Compound	Space group	Case	Theory	Remark	Result
tetragonal Ag$_2$LiSn	P4$_2$/mmc, no. 131	-	r2SCAN	-	density of states within about 0.4 eV of the Fermi level 0.227 states/eV per atom; energy relative to the Fm-3m order 103.0 meV/atom
tetragonal CoIr$_2$Si$_6$	I4/mmm, no. 139	-	PET-OMat-S (machine-learned potential)	without LO-TO splitting	highest zone-center phonon 361 cm⁻¹
orthorhombic ordered Mo$_{0.75}$W$_{0.25}$Se$_2$	Pmm2, no. 25	+1.5% biaxial strain in the (010) plane	GFN1-xTB (tight binding)	-	volume 20 Å³ per atom
tetragonal AgRbSe	I4/mmm, no. 139	-	SevenNet-0+D3(BJ) (machine-learned potential)	-	volume 39 Å³ per atom
HfZrTi2N4	Cm	-	PET-MAD-S 1.6 (machine-learned potential)	-	formation energy -1.9 eV per atom
monoclinic ordered Ta$_{0.5}$Nb$_{0.5}$P$_2$	Cm, no. 8	+0.75% uniaxial strain along [100]	PBE	-	longest distance from Nb to its first shell of neighbours 2.633 Å; mean transverse strain -0.167 %
trigonal CoCu	P$\bar{3}$m1, no. 164	-	LDA	-	density of states within about 0.4 eV of the Fermi level 0.748 states/eV per atom; spin polarisation near the Fermi level -46.99 %; largest spin moment on one atom 1.585 μB
tetragonal AlGaO$_6$W	P$\bar{4}$2$_1$m, no. 113	-	LDA	-	electron effective mass 0.70 electron masses
Cu2Al3	P-3m1	-	EAM (force field)	-	volume 16 Å³ per atom
orthorhombic B$_4$Fe	-	-	PBEsol	-	formation energy -0.2 eV per atom
BaReO3	P63mc	+1% biaxial strain in the (0001) plane	PBEsol	-	strain normal to the (0001) plane -0.057 %
Ru3Ir5	Amm2	+2.4% biaxial strain in the (001) plane	PET-OMat-S (machine-learned potential)	-	energy relative to the unstrained cell 29.42 meV/atom; mean in-plane stress, positive in tension 13.30 GPa
orthorhombic MgO$_8$SnTa$_2$	Amm2, no. 38	-	PBE	-	calculated smallest direct gap 2.416 eV
cubic perovskite YAlO3	Pm-3m	-	LDA	-	elastic constant C44 160.8 GPa
orthorhombic Ge$_2$HfO$_8$Sn	Cmm2, no. 35	-	PBEsol	-	electron effective mass 0.27 electron masses
monoclinic Ge$_2$Si$_2$Ti$_3$V	Pm, no. 6	-	PET-OMAD-S (machine-learned potential)	without LO-TO splitting	highest zone-center phonon 454 cm⁻¹